Computed values

Formula & Case & Method & Remark & Result \\
\hline
a-Al2O3 with a surface OH coverage of 7.2 per nm² & reaction O-H* + InCp → O-In* + CpH (InCp = (cyclopentadienyl)indium), 1.11 nm² cell, gas at 10 Pa & transition-state theory on rev-vdW-DF2//r2SCAN+rVV10 & this method missed its lab check on sticking probabilities; one patch of a glass that a learned potential made; the slab has a lower form & log10 of the reverse rate constant in s⁻¹ at 250 °C 7.1; base-10 logarithm of the reactive sticking coefficient, 250 °C -3.0 \\
bare tungsten(110) & reaction Mo(PhEt)2 → C16H19Mo* + H* (by C-H scission; Mo(PhEt)2 = bis(ethylbenzene)molybdenum) at a full inhibitor layer of trimethoxy(propyl)silane (bound by Si(nPr)(OMe)3 → SiC5H13O2* + CH2O* + ½ H2; 2.0 per nm²), less one molecule per cell,, 1.48 nm² cell, gas at 10 Pa & transition-state theory on optB88-vdW//r2SCAN+rVV10 & not checked against measurements; from a constrained structure, not a true saddle; the reference layer relaxed to a lower form; with estimated vibrations & log10 of the reverse rate constant in s⁻¹ at 250 °C 7.6; base-10 logarithm of the reactive sticking coefficient, 250 °C 0.0 \\
bare molybdenum(110) & reaction [C4H10N]* + MoCl5 → Cl* + [C4H10N]MoCl4* at a full inhibitor layer of butylamine (bound by BuNH2 → C4H10N* + ½ H2; 5.9 per nm²), less one molecule per cell,, 1.54 nm² cell, gas at 10 Pa & transition-state theory on rev-vdW-DF2//r2SCAN+rVV10 & not checked against measurements; from a constrained structure, not a true saddle; its electronic state is in doubt; the top may be a constrained point on the way into the layer; with estimated vibrations & log10 of the reverse rate constant in s⁻¹ at 400 °C -8.5 \\
bare ruthenium(0001) & reaction HfI4 → HfI3* + I* at a full inhibitor layer of pyridine (bound by pyridine → pyridine*; 2.5 per nm²), 1.57 nm² cell, gas at 10 Pa & transition-state theory on optB88-vdW//r2SCAN+rVV10 & not checked against measurements; from a constrained structure, not a true saddle; the inhibitors move aside, over an unknown barrier; with estimated vibrations & log10 of the reverse rate constant in s⁻¹ at 250 °C 11.9; log10 of the forward rate per site in s⁻¹ at 250 °C, ignoring the reverse reaction 3.9 \\
TiN(100) (clean surface) & reaction iPrOH → C3H7O* + H* (by C-H scission, on the surface's metal atoms; iPrOH = isopropanol), 1.16 nm² cell, gas at 10 Pa & transition-state theory on rev-vdW-DF2//r2SCAN+rVV10 & this method missed its lab check on sticking probabilities; with estimated vibrations & log10 of the reverse rate constant in s⁻¹ at 250 °C 3.5; base-10 logarithm of the reactive sticking coefficient, 250 °C -13.3 \\
bare platinum(111) & reaction MoF6 → MoF5* + F*, 1.07 nm² cell, gas at 10 Pa & transition-state theory on rev-vdW-DF2//r2SCAN+rVV10 & this method missed its lab check on sticking probabilities; a higher saddle may lie on the way; its electronic state is in doubt & log10 of the reverse rate constant in s⁻¹ at 250 °C 10.9 \\
a-SiO2 with a surface OH coverage of 4.1 per nm² & reaction O-H* + AlCl3 → O-AlCl2* + HCl, 1.45 nm² cell, gas at 10 Pa & transition-state theory on optB88-vdW//r2SCAN+rVV10 & r2SCAN+rVV10 missed its lab check on sticking probabilities; one patch of a glass that a learned potential made; the slab has a lower form & log10 of the reverse rate constant in s⁻¹ at 250 °C 12.0; base-10 logarithm of the reactive sticking coefficient, 250 °C 0.0 \\
a-HfO2 with a surface OH coverage of 6.7 per nm² & reaction MoCl5 → MoCl4* + Cl*, 1.19 nm² cell, gas at 10 Pa & transition-state theory on rev-vdW-DF2//r2SCAN+rVV10 & this method missed its lab check on sticking probabilities; one patch of a glass that a learned potential made; other bonds change too & log10 of the reverse rate constant in s⁻¹ at 250 °C 3.1; base-10 logarithm of the reactive sticking coefficient, 250 °C 0.0 \\
bare copper(111) & reaction HfCpCl3 → HfCl3* + C5H5* (HfCpCl3 = trichloro(cyclopentadienyl)hafnium) at a full inhibitor layer of acetylacetone (enol) (bound by Hacac → C5H7O2* + ½ H2; 2.7 per nm²), 1.48 nm² cell, gas at 10 Pa & transition-state theory on optB88-vdW//r2SCAN+rVV10 & not checked against measurements; from a constrained structure, not a true saddle; includes a rearrangement of the surface; the inhibitors move aside, over an unknown barrier; with estimated vibrations & log10 of the reverse rate constant in s⁻¹ at 250 °C -1.2 \\
NH2/NH-terminated amorphous Si3N4 (4.3 NH2/nm², 4.3 NH/nm²) & reaction N-H* + Ru(tmm)(CO)3 → N-Ru(CO)3(tmm·H)* (Ru(tmm)(CO)3 = tricarbonyl(trimethylenemethane)ruthenium), 1.16 nm² cell, gas at 10 Pa & transition-state theory on optB88-vdW//r2SCAN+rVV10 & r2SCAN+rVV10 missed its lab check on sticking probabilities; its edge-sharing tetrahedra may be unusually reactive; one patch of a glass that a learned potential made; the reference surface relaxed to a lower form; the saddle may be that of another motion; the slab has a lower form; with estimated vibrations & log10 of the reverse rate constant in s⁻¹ at 250 °C 6.4 \\
hydroxylated m-ZrO2(-111) with 4.5 × 10¹⁴ bridging OH/cm² & reaction MoCl5 → MoCl4* + Cl* at a full inhibitor layer of trimethoxy(propyl)silane (bound by Si(nPr)(OMe)3 + H* → SiC5H13O2* + CH4O; 2.3 per nm²), 1.33 nm² cell, gas at 10 Pa & transition-state theory on optB88-vdW//r2SCAN+rVV10 & not checked against measurements; a higher saddle may lie on the way; a surface atom is drawn up, over an unknown barrier; from a constrained structure, not a true saddle; other bonds change too; with estimated vibrations & log10 of the reverse rate constant in s⁻¹ at 400 °C -5.1 \\
bare C54-phase TiSi2(001) & reaction MoCl5 → MoCl4* + Cl* at a full inhibitor layer of acetylacetone (enol) (bound by Hacac → C5H7O2* + H*; 2.6 per nm²), 1.57 nm² cell, gas at 10 Pa & transition-state theory on r2SCAN+rVV10 & not checked against measurements; an unconfirmed saddle; each molecule is taken to wait as the bound ion; other bonds change too; the inhibitors move aside, over an unknown barrier; the slab has a lower form; with estimated vibrations & log10 of the reverse rate constant in s⁻¹ at 400 °C 10.0 \\
bare WC(0001), ending in W & reaction Ru(EtCp)2 → C14H17Ru* + H* (by C-H scission; Ru(EtCp)2 = bis(ethylcyclopentadienyl)ruthenium) at a full inhibitor layer of aniline (bound by aniline → C6H6N* + ½ H2; 3.4 per nm²), 0.88 nm² cell, gas at 10 Pa & transition-state theory on rev-vdW-DF2//r2SCAN+rVV10 & not checked against measurements; an unconfirmed saddle; other bonds change too; with estimated vibrations & log10 of the reverse rate constant in s⁻¹ at 250 °C 8.0; base-10 logarithm of the reactive sticking coefficient, 250 °C -9.6 \\
a-TiO2 with a surface OH coverage of 4.1 per nm² & reaction O-[C3H9Si]* + HfCl4 → O-HfCl3* + [C3H9Si]Cl at a full inhibitor layer of (dimethylamino)trimethylsilane (bound by SiMe3(NMe2) + H* → SiC3H9* + C2H7N; 3.4 per nm²), 1.46 nm² cell, gas at 10 Pa & transition-state theory on HSE06-D3(BJ)//r2SCAN+rVV10 & not checked against measurements; from a constrained structure, not a true saddle; includes a rearrangement of the surface; one patch of a glass that a learned potential made; the top may be a constrained point on the way into the layer; with estimated vibrations & log10 of the reverse rate constant in s⁻¹ at 250 °C 1.5 \\
Cu2O(100) with a bridging OH density of 5.6 nm⁻², as a model of the native oxide on Cu & reaction HfCl4 → HfCl3* + Cl* at a full inhibitor layer of (dimethylamino)trimethylsilane (bound by SiMe3(NMe2) + H* → SiC3H9* + C2H7N; 2.8 per nm²), 1.43 nm² cell, gas at 10 Pa & transition-state theory on rev-vdW-DF2//r2SCAN+rVV10 & not checked against measurements; a product has no bond to the surface, and might desorb; a surface atom is drawn up, over an unknown barrier; with estimated vibrations & log10 of the reverse rate constant in s⁻¹ at 250 °C -7.8 \\
bare cobalt(0001) & reaction Hf(NO3)4 → HfN4O12* (with its ring open), 0.84 nm² cell, gas at 10 Pa & transition-state theory on optB88-vdW//r2SCAN+rVV10 & r2SCAN+rVV10 missed its lab check on sticking probabilities; a lower path may exist; a lower, reacted state exists & log10 of the reverse rate constant in s⁻¹ at 250 °C -6.3; base-10 logarithm of the reactive sticking coefficient, 250 °C 0.0 \\